Calculated properties

formula; symmetry; system; functional; energy in LDA above the mixture of its competing phases [meV per atom]
Be2TeSe; I-42d; compare: mixture; LDA against the same mixture relaxed again; 24